Formula & Space group & Case & Method & Remark & Result \\
\hline
CoCp(CO)2 adsorbed on β-Si3N4(0001) with 6.0 OH and 6.0 NH per nm² & - & undissociated, 0.67 molecules/nm² & RPBE-D3//r2SCAN+rVV10 & not checked against measurements; the surface is metastable, as it has a lower form & electronic adsorption energy ΔE$_{ads}$, exothermic negative -0.59 eV \\
an intermediate of the gas-phase reaction Mo(MeCp)(CO)2(NO) + Si(NH2)4 → Mo(NH2)(CO)2(NO) + Si(NH2)3(cyclo[C(CH3)CHCHCHCH]) & - & singlet, with both the old and the new bonds; second reactant: a molecular model of an amino group; surface modeled: silicon nitride & PW6B95-D3(BJ)//ωB97X-D3(BJ) & not checked against measurements & enthalpy at 298 K with respect to the infinitely separated reactants 126.2 kJ/mol \\
gas-phase dissociative electron attachment e⁻ + HfCp(OH)3 → Hf(OH)3 + Cp⁻ & - & - & ωB97M-V//ωB97X-D3(BJ) & not checked against measurements & 0 K thermochemical limit for the reaction 2.40 eV \\
reaction Ti(N(CH3)2)4(g) + 3 SiH3Cl(g) → TiSi2(s) + SiHCl3(g) + 4 CH3NCH2(g) + 6 H2(g) & - & - & ωB97M-V with measured sublimation enthalpies and rev-vdW-DF2's formation energy of the solid & this method missed its lab check & ΔH$_{r}$ at 298 K 3.19 eV \\
zircon-type HfSiO$_{4}$ & - & oxygen vacancy, charge -3, spin 1/2, about Cs symmetry, nucleus: Hf with 6 O at 2.20 to 2.74 Å, 1 Si at 2.53 Å and 1 Hf at 3.06 Å, with the most spin & hybrid DFT (HSE06) & hardly checked against measurements for such a metal; the state is in doubt; the orbital term is left out, and may be large; the isotropic part lacks core polarization & isotropic component of the ¹⁷⁷Hf hyperfine tensor -38.5 MHz; axial part (A∥ − A$_{iso}$)/2 of the ¹⁷⁷Hf hyperfine tensor 10.4 MHz \\
Al-substituted polar orthorhombic HfO$_{2}$ with Al on 6.25% of cation sites and 1.56% of the O sites vacant to compensate it & - & Hf$_{30}$Al$_{2}$O$_{63}$ SQS (one configuration), (111) film, in-plane strain 0% biaxial, single domain, long axis labelled 1, polarization axis labelled 3 with its sense taken from the fluorite parent & DFT (LDA) & not checked against measurements & piezoelectric strain coefficient d$_{33}$,f of a clamped thin film, normal to the film plane -2.16 pm/V \\
amorphous Ga-Zn oxide (Ga:Zn = 1:5) & - & O atom (bonded to 1 Ga and 2 Zn at 1.83 to 1.98 Å) (the lower in coupling of 2 such), defect-free, quenched sample 2 & r2SCAN with semicore states & such values missed their lab check; a learned potential made the glass & C_Q (e²qQ/h) of ¹⁷O -4.41 MHz \\
NbCl$_{5}$ adsorbed on the α-quartz SiO$_{2}$ (0001) surface (9.7 geminal silanols nm⁻²) & - & undissociated, 0.70 molecules/nm² & r2SCAN+rVV10 & this method missed its lab check & electronic adsorption energy ΔE$_{ads}$, exothermic negative -0.95 eV \\
two-atom system of uncharged P and Cr in free space & - & lowest state identified, spin-unrestricted SCF & scalar-relativistic MP2 & unlike r2SCAN's & N↑ − N↓ at 0.7 Å separation 3; N↑ − N↓ at 0.8 Å separation 1; N↑ − N↓ at 0.9 Å separation 1 \\
Ga-doped tetragonal (P42/nmc) Hf$_{0.5}$Zr$_{0.5}$O$_{2}$ with Ga on 6.25% of cation sites and compensating vacancies on 1.56% of O sites & - & ε$_{xx}$ = ε$_{yy}$ = +2% referred to the polar phase's (111) plane, this phase's own lowest-energy orientation, one SQS realization, Hf$_{15}$Zr$_{15}$Ga$_{2}$O$_{63}$ & r2SCAN+rVV10 & the tetragonal cell is distorted, and is tetragonal only on average & mean Born charge of gallium 3.28 e; mean Born charge of hafnium 5.18 e; mean Born charge of zirconium 5.33 e; mean Born charge of oxygen -2.61 e \\
diamond cubic Si & Fd-3m, cubic & zinc in an interstitial position, N↑ − N↓ equivalent to 1 μB at q = +1 and 0 μB at q = 0 & DFT (r2SCAN) & - & total mass-weighted distortion ΔQ (+1/0) 0.26 amu^½ Å; maximum displacement of any atom between the q = +1 and q = 0 geometries 0.01 angstrom \\
the gas-phase dissociation SiHFClI⁺ → SiHClI + F⁺ & - & - & ωB97M-V//ωB97X-D3(BJ) & not checked against measurements & fragmentation energy at 0 K 14.13 eV \\
loss of O⁻ from VO(NH$_{2}$)$_{3}$ on gas-phase electron attachment to leave neutral V(NH$_{2}$)$_{3}$ & - & - & ωB97M-V//ωB97X-D3(BJ) & not checked against measurements; unsure, as CCSD(T) disagrees & 0 K thermochemical limit for the reaction 4.43 eV \\
Ru & P6$_{3}$/mmc, hexagonal & (0001) cleavage with Ti replacing Ru atoms at the fracture plane, titanium sheet concentration 3.95/nm², equivalent to 1 in every 4 primitive planar cells, neutral supercell, split at an interlayer distance of 2.13 Å & DFT (r2SCAN) & - & rigid-body separation energy E$_{sep}$ at a crack opening of 0.25 Å 0.444 J/m²; rigid-body separation energy E$_{sep}$ at a crack opening of 0.45 Å 1.135 J/m²; rigid-body separation energy E$_{sep}$ at a crack opening of 0.55 Å 1.510 J/m²; rigid-body separation energy E$_{sep}$ at a crack opening of 0.65 Å 1.885 J/m²; rigid-body separation energy E$_{sep}$ at a crack opening of 0.9 Å 2.771 J/m²; rigid-body separation energy E$_{sep}$ at a crack opening of 1.4 Å 4.143 J/m² \\
surface-hydroxylated m-ZrO$_{2}$(-111) (4.5 OH_br/nm²) & - & surface O atom (bonded to H and Zr; accepting an H bond from N; 0.8 Å above the adsorbate-free surface's top heavy atom) beside intact adsorbed aniline, coverage 0.75 × 10¹⁴ cm⁻² & r2SCAN ΔSCF on r2SCAN+rVV10 geometries & its lab check passed, but had no case like this; a bond of the surface opens & O 1s BE (vs. E$_{vac}$ of the adsorbate-free surface, one-point calibration to experiment) 535.24 eV; O 1s binding energy shift relative to the substrate peak 0.58 eV; O 1s XPS shift due to initial-state effects, measured from the substrate's own peak -0.50 eV; final-state component of the O 1s CLS (referenced to the substrate line) 1.08 eV \\
Zn/Si co-doped rocksalt GaN with 25% Zn and 25% Si on the cation sites & - & relaxed lattice parameters and positions (zero stress), one Ga$_{24}$Zn$_{12}$Si$_{12}$N$_{48}$ SQS, no configurational averaging & r2SCAN+rVV10 & the same calculation in HSE06 missed its lab check & calculated E$_{g}$ (counting any defect levels) 1.48 eV \\